optB86b-vdW on r2SCAN geometries run on trigonal tantalum hemicarbide (P-3m1), Co in solid solution, element-rich limits at μi = μi(pure element) or where a vacancy formation energy reaches zero, other compounds neglected (remark: the same calculation in r2SCAN missed its lab check) finished: equilibrium activation energy of diffusion by Ta vacancies, from its most stable site (Ta-rich) = 7.69 eV, equilibrium activation energy of diffusion by Ta vacancies, from its most stable site (C-rich) = 6.70 eV
DFT-r2SCAN run on Ta2N (P-31m), dissolved Ru, rich limits set by the pure elements or spontaneous vacancies, ignoring other compounds (remark: this method missed its lab check) finished: equilibrium activation energy of diffusion by Ta vacancies, from its most stable site (Ta-rich) = 5.37 eV, equilibrium activation energy of diffusion by Ta vacancies, from its most stable site (N-rich) = 3.83 eV
optB86b-vdW on r2SCAN geometries run on tetragonal Ta4N3 (I4/mmm), W in solid solution, ordered alloy, X-rich limits defined by the elements or vacancy instability, phase diagram restricted to this compound and its elements (remark: the same calculation in r2SCAN missed its lab check; this route is in doubt) finished: equilibrium activation energy of diffusion by Ta vacancies, from its most stable site (Ta-rich) = 4.65 eV, equilibrium activation energy of diffusion by Ta vacancies, from its most stable site (N-rich) = 3.85 eV